DFT results

Formula & Symmetry & Functional & Density of states within about 0.4 eV of the Fermi level [states/eV per atom] \\
\hline
TaMoCo3Al7 & P1 & hybrid DFT (HSE06) & 0.408 \\
RhCu2Al3 & P-3m1 & DFT (r2SCAN) & 0.240 \\